Within harmonic transition-state theory on RPBE//rev-vdW-DF2, surface decomposition of SiH2Cl2* to SiH2Cl* + Cl* on the Si termination of NiSi2(111) (remark: the reactant is unbound in this method, so this means little) is found to have a log10 of the rate constant of the forward reaction in s⁻¹ at 200 °C of 3.4, a log10 of the rate constant of the forward reaction in s⁻¹ at 300 °C of 4.9 and a log10 of the rate constant of the forward reaction in s⁻¹ at 400 °C of 6.0.
the reaction Ni(iPr-dad)2(g) + AlI3(g) → NiAl(s) + 6 C2H2(g) + 4 HCN(g) + 13/2 H2(g) + 3 HI(g) (iPr-dad: 1,4-diisopropyl-1,4-diazabutadiene) was studied in RPBE//rev-vdW-DF2 (remark: this method missed its lab check, putting depositions too far uphill), where its ZPE-uncorrected reaction energy (electronic energies only) equals 21.93 eV, its ΔG_rxn (200 °C, each gas at 1 bar) equals 6.72 eV, its ΔG_rxn (300 °C, each gas at 1 bar) equals 4.11 eV and its ΔG_rxn (400 °C, each gas at 1 bar) equals 1.48 eV.
tetragonal (P42/nmc) Hf0.5Zr0.5O2 with Y on 12.5% of the cation sites and compensating vacancies on 3.12% of the O sites (clamped to the polar phase's (111) plane at -2% biaxial strain, in its own lowest orientation, one quasi-random Hf14Zr14Y4O62 cell) was studied in LDA (remark: not checked against measurements), where its average high-frequency dielectric constant ε∞ equals 5.24.
Within transition-state theory on r2SCAN+rVV10, MoO2Cl2 adsorbed on a full inhibitor layer of bis(dimethylamino)dimethylsilane (bound by SiMe2(NMe2)2 + H* → SiC4H12N* + C2H7N; 2.0 per nm²) on β-Si3N4(0001) with 6.0 OH and 6.0 NH per nm² (1.50 nm² cell, gas at 10 Pa) (remark: not checked against measurements; the slab has a lower form; with estimated vibrations) is found to have a common logarithm of the fraction of sites occupied by the intact molecule at equilibrium at 400 °C, disregarding reactions of -9.5.
interstitial hydrogen in a monoclinic HfO2(010) stack between TiN(001) electrodes, enriched by 7.5 O per nm² (2.1 Å from the electrode's outer plane at interface 1, 9.4×10¹³ per cm²) was studied in LAK (remark: one site in one model; only its sign was checked against measurements), where its ΔΦB,n (> 0 when the effective work function increases) equals -0.01 eV.
Within harmonic transition-state theory on optB88-vdW//rev-vdW-DF2, surface decomposition of TiI4* to TiI3* + I* on the Al termination of Al3Ti(110) (remark: the same calculation in rev-vdW-DF2 missed its lab check on barriers) is found to have a log10 of the rate constant of the forward reaction in s⁻¹ at 200 °C of 11.7, a log10 of the rate constant of the forward reaction in s⁻¹ at 300 °C of 11.9, a log10 of the rate constant of the forward reaction in s⁻¹ at 400 °C of 12.0, a log10(k_rev/s⁻¹) at 300 °C, per site at unit coverages of 10.5 and a log10 of the reactive sticking coefficient at 300 °C of 0.0.
Within r2SCAN, low-density a-InGaZnO4 (5.53 g/cm³) with interstitial H (168-atom sample no. 1, Fermi level at the conduction band minimum, against ½H2) (remark: a learned potential made the glass; the activation energy is too high, to judge by measurements) is found to have an E_form,min + E_mig (long-range), charge +1 of 0.26 eV.
Within PBEsol, a freestanding 2.99 nm thick membrane with (110) surface orientation, made of cobalt aluminide [Pm-3m] (15 atomic layers, 300 K, current along [001]) (remark: not checked against measurements) is found to have a ballistic-limit G/W (chemical potential shift Δμ = -0.2 eV) of 20.5 G₀/nm, a ballistic-limit G/W (chemical potential shift Δμ = -0.1 eV) of 19.4 G₀/nm, a ballistic-limit G/W (chemical potential shift Δμ = +0.1 eV) of 22.8 G₀/nm and a ballistic-limit G/W (chemical potential shift Δμ = +0.2 eV) of 28.6 G₀/nm.
One H2O molecule in F-doped silicon oxide (SiOF) with 7 at.% F (amorphous Si36F8O68 model) was studied in transition-state theory on r2SCAN on r2SCAN+rVV10 geometries (remark: not checked against measurements; the glass is a bond-switching model; uncertain by an order of magnitude or more; a real film may be far more permeable; in some cells one of the path's saddles is unconfirmed, so the barrier may be too low), where its median log10 gas permeability over 5 cells (mol·m⁻¹·s⁻¹·Pa⁻¹, dilute limit, 200 °C) equals -17.0, its median log10 gas permeability over 5 cells (mol·m⁻¹·s⁻¹·Pa⁻¹, dilute limit, 400 °C) equals -16.4 and its median log10 gas permeability over 5 cells (mol·m⁻¹·s⁻¹·Pa⁻¹, dilute limit, 900 °C) equals -15.5.
Si on Ga's site in free-standing monolayer GaS was studied in r2SCAN+rVV10 (remark: such values missed their lab check), where its ε(+/0) − Ev equals 2.09 eV, its Ec − ε(+/0) equals 0.71 eV, its (+1/0) charge transition level relative to the vacuum level equals -4.40 eV, its ε(0/-) − Ev equals 2.40 eV, its Ec − ε(0/-) equals 0.41 eV and its (0/-1) charge transition level relative to the vacuum level equals -4.10 eV.
Within ωB97M-V/SMD//B3LYP-D4, the first transition state in the aqueous cleavage of the Si-O bond of Si(NH2)(OH)2-OSiH3 (a cluster model of silicon oxynitride) by water (helped by H3PO4) (3 further explicit waters, etchant at 1 mol/L, associative path; at this point: Si-O forms) is found to have a bond order (Wiberg) of the Si–O linkage to the departing fragment of 0.73, an IAO net charge q(Si) of the central atom of 1.88 e, an IAO charge on the leaving O of -1.01 e and a Wiberg bond index of the forming Si–O bond of 0.21.
Within DD-RSH-CAM, Bi at the Al position in AlN (aluminum nitride) (remark: a charge may not be stable) is found to have a lowest stable defect charge state of -4 e.